gas-phase reaction Al(CH3)2Br → Al(CH2)Br + CH4 / ωB97M(2)//PBE0-D3(BJ) (remark: the same calculation in ωB97M-V missed its lab check on main-group barriers) / activation enthalpy at 298 K (one step): 343.6 kJ/mol
gas-phase reaction MoOF4 + B(OH)(OSiH3)2 → Mo(OB(OSiH3)2)(OH)F4, second reactant: a molecular model of boron's hydroxyl; surface modeled: silica / PBE0-D3(BJ)//ωB97X-D3(BJ) (ωB97X-V for some structures) (remark: not checked against measurements) / activation enthalpy at 298 K (from separated reactants, singlet path): 102.7 kJ/mol
gas-phase reaction SiMe3(NC4H8) + HF → SiMe3F + pyrrolidine, NC4H8: pyrrolidino / CCSD(T)//PBE0-D3(BJ) (remark: not checked against measurements; the barrier from the reactants' complex may be much higher) / activation enthalpy at 298 K (one step, from separated reactants): 15.8 kJ/mol
gas-phase reaction InMe2(OtBu) → InMe2(OH) + Me2C=CH2 / ωB97M(2)//PBE0-D3(BJ) (remark: not checked against measurements) / activation enthalpy at 298 K (one step): 250.8 kJ/mol
the gas-phase reaction Ti(NHEt)(NMe2)3 → Ti(NH2)(NMe2)3 + C2H4 / ωB97M-V//PBE0-D3(BJ) (remark: not checked against measurements) / activation enthalpy at 298 K (one step): 272.1 kJ/mol / Gibbs energy of activation at 298 K and 1 bar (one step): 275 kJ/mol / Gibbs energy of activation at 500 K and 1 bar (one step): 276 kJ/mol / Gibbs energy of activation at 700 K and 1 bar (one step): 276 kJ/mol
gas-phase reaction Nb(OiPr)5 + NH3 → Nb(NH2)(OiPr)4 + iPrOH / ωB97M-V//PBE0-D3(BJ) (remark: not checked against measurements; the saddle lies below the separated products; the barrier from the reactants' complex may be much higher) / activation enthalpy at 298 K (one step, from separated reactants): 12.5 kJ/mol / Gibbs energy of activation at 298 K and 1 bar (one step, from separated reactants): 67 kJ/mol / Gibbs energy of activation at 500 K and 1 bar (one step, from separated reactants): 103 kJ/mol / Gibbs energy of activation at 700 K and 1 bar (one step, from separated reactants): 138 kJ/mol
gas-phase reaction GeH3F → GeH2 + HF / r2SCAN-D4//PBE0-D3(BJ) (remark: not checked against measurements) / activation enthalpy at 298 K (one step): 238.5 kJ/mol
gas-phase reaction IrCl(PF3)2 + H2 → IrH(PF3)2 + HCl / r2SCAN-D4//PBE0-D3(BJ) (remark: not checked against measurements; the saddle lies below the separated products; oxidative addition wasn't searched) / activation enthalpy at 298 K (one step, from separated reactants): 46.2 kJ/mol
NbF5 + SiH3 → NbF4 + SiH3F (abstraction, gas phase) / r2SCAN-D4//ωB97X-D3(BJ) (remark: the same calculation in ωB97M-V missed its lab check on activation energies) / activation enthalpy at 298 K (from separated reactants, doublet path): -4.5 kJ/mol
gas-phase reaction Si(CH3)3(OCH3) + cyclo[NHSiH2NHSiH2] → Si(CH3)3(cyclo[NSiH2NHSiH2]) + CH3OH, second reactant: a molecular model of a silazane ring of two Si; surface modeled: silicon nitride / ωB97M-V//ωB97X-D3(BJ) (remark: not checked against measurements; a structure keeps a stray imaginary mode) / activation enthalpy at 298 K (from separated reactants, singlet path): 144.3 kJ/mol
the gas-phase reaction Hf(MeCp)2(CH3)2 + cyclo[OSiH2OSiH2] → Hf(OSiH2OSiH2CH3)(MeCp)2(CH3), second reactant: a molecular model of a siloxane ring of two Si; surface modeled: silica / PBE0-D3(BJ)//ωB97X-D3(BJ) (remark: not checked against measurements) / activation enthalpy at 298 K (from separated reactants, singlet path): 3.6 kJ/mol
the gas-phase reaction Sc(MeCp)3 + NH3 → Sc(MeCp)2(NH2) + MeCpH / PBE0-D3(BJ) (remark: not checked against measurements; the saddle lies below the separated products; the barrier from the reactants' complex may be much higher) / activation enthalpy at 298 K (one step, from separated reactants): 12.6 kJ/mol / activation entropy at 298 K and 1 bar (one step, from separated reactants): -148 J/(mol K)
WF6 + CH3OH → W(CH3O)F5 + HF (gas-phase protonolysis) / CCSD(T)//ωB97X-D3(BJ) (remark: the same calculation in ωB97M-V missed its lab check on activation energies; its basis overbinds saddles with such heavy atoms, so the barrier is probably too low) / activation enthalpy at 298 K (from separated reactants, singlet path): 48.2 kJ/mol
gas-phase ligand exchange Ru(C2H5)Cp(CO)2 + BH3 → RuHCp(CO)2 + BH2CH2CH3 / PW6B95-D3(BJ)//ωB97X-D3(BJ) (remark: not checked against measurements; part of the path wasn't followed, so the barrier may be higher) / activation enthalpy at 298 K (from separated reactants, singlet path): 65.4 kJ/mol
the gas-phase reaction SiH3Br → SiHBr + H2 / CCSD(T)//PBE0-D3(BJ) (remark: the same calculation in ωB97M-V missed its lab check on main-group barriers) / activation enthalpy at 298 K (one step): 259.2 kJ/mol
the gas-phase silylation Ni(CH2CHCH2)Cp + SiH4 → Ni(SiH3)Cp + CH3CHCH2 / PBE0-D3(BJ)//ωB97X-D3(BJ) (remark: not checked against measurements; part of the path wasn't followed, so the barrier may be higher) / activation enthalpy at 298 K (from separated reactants, singlet path): 69.5 kJ/mol